InGa4Sb5 [Imm2], (100) surface, 8.8 Å film
functional: HSE
computed band gap: 1.1 eV

tetragonal Pt4Pd4Bi intermetallic [I4/mmm, No. 139], (100) facet, 4.2 Å film
functional: HSE
remark: doubtful: it includes the strain energy of another functional's geometry
surface energy γ: 1.7 J m⁻²